compound & case & method & remark & shortest bond length W-Cl [Å] & longest bond length W-Cl [Å] & bond length W-O (to the surface) [Å] & height above the adsorbate-free surface's top heavy atom [Å] \\
\hline
Mo(110), with half a layer of O in threefold hollows (2×1) & W atom (bonded to 5 Cl, and to O of the surface) of intact adsorbed WCl5, coverage 0.89 per nm² & r2SCAN+rVV10 & partly dissociated, with a bond stretched by over 18%; at best metastable, as a reacted form is lower & 2.24 & 2.72 & 2.00 & 2.0 \\